DFT results

- SnSi$_{4}$C$_{5}$ (space group P3m1, trigonal), In$_\text{Sn}$, 1 in 4: RPBE (remark: doubtful: it includes the strain energy of another functional's geometry) ΔE$_{sub}$ 0.65 eV
- cubic AlN (space group F$\bar{4}$3m, cubic), S$_\text{N}$, 1 in 27: PBEsol ΔE$_{sub}$ 3.28 eV
- TaMoS$_{2}$Te$_{2}$ (space group P$\bar{6}$m2, hexagonal), W$_\text{Mo}$, 1 in 4: PBE+D3(BJ) ΔE$_{sub}$ 0.18 eV
- TiO$_{2}$ (space group P6$_{2}$22, hexagonal), Yb$_\text{Ti}$, 1 in 9: PBEsol ΔE$_{sub}$ 3.65 eV
- Al$_{2}$SeS (space group P$\bar{6}$m2, hexagonal), Pb$_\text{Al}$ (next to 1 Al and 3 S), 1 in 16: PET-OMat-S (machine-learned potential) (remark: doubtful: it includes the strain energy of another functional's geometry) ΔE$_{sub}$ 1.64 eV
- Sb2Se3 (space group Pnma), I substituting for Se (2-fold site), 1 in 24: PET-OMAD-S+D3(BJ) (machine-learned potential) ΔE$_{sub}$ -0.24 eV
- Ge$_{5}$SiN$_{8}$ (space group I$\bar{4}$, tetragonal), Bi$_\text{Ge}$ (site 2 of 2), 1 in 10: r2SCAN (remark: doubtful: it includes the strain energy of another functional's geometry) ΔE$_{sub}$ 4.79 eV
- Ti$_{3}$Se$_{4}$ (space group P6$_{3}$/m, hexagonal), Te$_\text{Se}$ (4-fold site), 1 in 16: PET-OMat-S (machine-learned potential) ΔE$_{sub}$ 0.81 eV
- Mg2SSe (space group R3m), Cd substituting for Mg (next to 3 S and 1 Se), 1 in 14: PBEsol ΔE$_{sub}$ 1.48 eV
- GeSiO4 (space group Cmmm), F substituting for O (next to 2 Ge and 1 Si), 1 in 16: SevenNet-0 (machine-learned potential) ΔE$_{sub}$ 0.90 eV
- Mg3Zn3S5Se (space group P3m1), Ga substituting for Zn (site 1 of 3), 1 in 12: PBE+rVV10L (remark: doubtful: it includes the strain energy of another functional's geometry) ΔE$_{sub}$ 1.31 eV
- t-Se, P$_\text{Se}$, 1 in 27: MACE-MPA-0+D3(BJ) (machine-learned potential) ΔE$_{sub}$ 0.30 eV
- MoAl$_{5}$ (space group P6$_{3}$22, hexagonal), Ga$_\text{Al}$ (site 2 of 3), 1 in 30: PET-OMAD-S (machine-learned potential) ΔE$_{sub}$ 0.36 eV
- α-hexacelsian (BaAl$_{2}$Si$_{2}$O$_{8}$), Sn$_\text{Si}$, 1 in 6: SevenNet-l3i5+D3(BJ) (machine-learned potential) ΔE$_{sub}$ 5.24 eV
- HfZrN2 (space group P4/mmm), Ti substituting for Hf, 1 in 8: PET-OMAD-S (machine-learned potential) ΔE$_{sub}$ 0.26 eV
- BiRuO$_{3}$ (space group R3c, rhombohedral), Ge$_\text{Bi}$, 1 in 6: PET-OMAD-S (machine-learned potential) ΔE$_{sub}$ 0.44 eV
- TaNb$_{2}$N$_{3}$ (space group Amm2, orthorhombic), W$_\text{Ta}$, 1 in 5: PBEsol ΔE$_{sub}$ 1.54 eV
- 3C-SiC (space group F-43m), B substituting for C, 1 in 16: MACE-MPA-0+D3(BJ) (machine-learned potential) ΔE$_{sub}$ 1.77 eV
- In$_{2}$AlGaAsSb$_{3}$ (space group Amm2, orthorhombic), Si$_\text{Ga}$, 1 in 4: PBE (remark: doubtful: it includes the strain energy of another functional's geometry) ΔE$_{sub}$ 1.17 eV
- Ti$_{4}$Ga$_{3}$Al (space group Pmmm, orthorhombic), Pb$_\text{Ga}$ (site 1 of 3), 1 in 12: PET-MAD-S 1.6 (machine-learned potential) ΔE$_{sub}$ 1.55 eV
- Ga$_{2}$SeS (space group P3m1, trigonal), Ge$_\text{Ga}$ (site 4 of 4), 1 in 16: PBE+D3(BJ) ΔE$_{sub}$ 1.68 eV
- Cs$_{2}$SnI$_{6}$ (space group Fm$\bar{3}$m, cubic), Ge$_\text{Sn}$, 1 in 4: PET-OMAD-S (machine-learned potential) ΔE$_{sub}$ 1.10 eV
- Zr$_{3}$CN$_{2}$ (space group P$\bar{3}$m1, trigonal), Sc$_\text{Zr}$ (next to 6 N), 1 in 12: MACE-MPA-0 (machine-learned potential) ΔE$_{sub}$ -0.60 eV
- CuAu-type InGaP$_{2}$, Cd$_\text{Ga}$, 1 in 8: PBEsol (remark: doubtful) ΔE$_{sub}$ 1.16 eV